Computed values

When AlAs (F-43m) with Ge on 3.12% of the Al sites (6.8×10²⁰ cm⁻³) (periodic array of neutral dopants, at the undoped r2SCAN lattice, no spin-orbit coupling) is calculated with DFT-r2SCAN (remark: not checked against measurements), the mean energy of the minority-spin Ge s level in the conduction band (above the valence band edge) is 1.90 eV, the bottom of the minority-spin Ge s level in the conduction band (above the valence band edge) is 1.64 eV, the top of the minority-spin Ge s level in the conduction band (above the valence band edge) is 1.99 eV, the filling of the minority-spin Ge s level in the conduction band is 14 % and the share on Ge of the minority-spin Ge s level in the conduction band is 29 %.